| compound | symmetry | system | functional | remark | work function φ [eV] | lab value |
|---|---|---|---|---|---|---|
| Ta7Cr6 | - | (10-11) film, about 8 Å thick, with W for the outermost Cr | DFT (r2SCAN) | - | 4.17 | - |
| CoPt2 | I4/mmm | (110) surface, 7.6 Å film | DFT (r2SCAN) | - | 5.20 | - |
| Ti2Pd5 | C2/c | (001) surface, 7.1 Å film | DFT (PBEsol) | - | 4.18 | - |
| InV4C2Sb | P-6m2 | (11-20) slab, 4.6 Å film | DFT (PBEsol) | - | 4.25 | - |
| InRh2Ba | R-3m | (10-10) slab, 5.3 Å film | hybrid DFT (HSE06) | - | 2.61 | - |
| D022 TaNi3 | I4/mmm | (100) surface, 3.6 Å film | DFT (r2SCAN) | - | 4.61 | - |
| Bi6AgPt | R-3 | (11-20) slab, 7.0 Å film | MGGAC | - | 4.14 | - |
| Rh4MgGe6 | I-42m | (001) slab, 4.5 Å film | optPBE-vdW | - | 5.00 | - |
| In2Pt | Fm-3m | (311) slab, 7.7 Å film | HSE12 | - | 4.40 | - |
| NbW2Mo2S10 | Cm | sheet, 1 layer | HSE06+D3(BJ) | - | 6.09 | - |
| In2Au6Pd | C2/m | (010) slab, 4.1 Å film | DFT (PBEsol) | doubtful: the cells may differ in a second way, such as a distortion that only some of them made, so their differences needn't come from the stated change | 4.55 | - |
| Sn5In | - | thin (010)-oriented layer, about 14 Å thick ({110} on the underlying tetragonal axes), with Pb for the outermost Sn | DFT (PBEsol) | - | 3.69 | - |
| hexagonal close-packed Ba | - | (0001) slab, 14.2 Å film | DFT (r2SCAN) | - | 2.32 | Ba (Im-3m): work function 2.52 eV (thermionic) |
| RhIr | Pmmn | (001) slab, 10.8 Å film | DFT (r2SCAN) | - | 4.45 | - |
| AgAu2 | Pnma | (100) slab, 8.7 Å film | DFT (PBEsol) | doubtful: the k-mesh, or the interpolation on it, may be too coarse | 4.75 | - |
| CuW4Ta5 | P4/mmm | (110) slab, 4.5 Å film | DFT (LDA) | - | 4.50 | - |